Computed values

Formula; Space group; Functional; Remark; net magnetic moment μ [μB/atom]
ZrAuCd; Pnma, #62; r2SCAN; the magnetic order is undecided; 0.00
ScHfCuAl₃; R-3m, #166; r2SCAN; the magnetic order is undecided; 0.14
AcAs; Fm-3m, #225; r2SCAN; -; 0.00
GaAlO₃; R-3, #148; r2SCAN; -; 0.00